HSE06 run on Hf3TiPd2 (1 1 0) surface (space group P4mm), 9.1 Å thick layer finished: density of electronic states g(E) within roughly 0.2 eV on either side of the Fermi level = 0.462 states/eV per atom
PBEsol run on VRh2, (100) film, about 10 Å thick finished: density of electronic states g(E) within roughly 0.2 eV on either side of the Fermi level = 1.061 states/eV per atom
r2SCAN+D3(BJ)-ATM run on D019 WIr3 (10-10) surface, 4.8 Å thick layer (remark: doubtful) finished: density of electronic states g(E) within roughly 0.2 eV on either side of the Fermi level = 0.995 states/eV per atom
r2SCAN run on BaSr2Ca4 (11-20) surface (space group P3m1), 4.0 Å thick layer (remark: doubtful) finished: density of electronic states g(E) within roughly 0.2 eV on either side of the Fermi level = 1.548 states/eV per atom
HSE03 run on TiCu2Ga (space group Fm-3m) finished: density of electronic states g(E) within roughly 0.2 eV on either side of the Fermi level = 0.340 states/eV per atom, average vF = 6.195 10⁵ m/s
HISS run on ScPd4Au3 (1 0 0) surface (space group I4/mmm), 8.2 Å thick layer finished: density of electronic states g(E) within roughly 0.2 eV on either side of the Fermi level = 0.150 states/eV per atom
vdW-DF-C09 run on Ti2CrCo (space group Fm-3m) finished: density of electronic states g(E) within roughly 0.2 eV on either side of the Fermi level = 0.979 states/eV per atom, average vF = 2.745 10⁵ m/s, degree of spin polarisation around EF = -46.55 %, maximum local spin moment = 0.607 Bohr magnetons
HSE06 run on Ba6Mg5Ag (space group Cmmm), (100) surface, 9.0 Å film finished: density of electronic states g(E) within roughly 0.2 eV on either side of the Fermi level = 0.955 states/eV per atom
r2SCAN run on Ti5Te4 (space group I4/m) finished: density of electronic states g(E) within roughly 0.2 eV on either side of the Fermi level = 0.724 states/eV per atom
HISS run on Sc3ZnAl3Ge2 (space group P-62m) finished: density of electronic states g(E) within roughly 0.2 eV on either side of the Fermi level = 0.338 states/eV per atom
PBEsol run on RhPdAgIn (space group F-43m) finished: density of electronic states g(E) within roughly 0.2 eV on either side of the Fermi level = 0.215 states/eV per atom, average vF = 8.397 10⁵ m/s, shear modulus (VRH average) = 55.03 GPa, VRH Young's modulus = 148.7 GPa, C11 = 197.7 GPa, C12 = 151.3 GPa
r2SCAN run on Hf3Zr2C5 (space group I4/mmm) finished: density of electronic states g(E) within roughly 0.2 eV on either side of the Fermi level = 0.118 states/eV per atom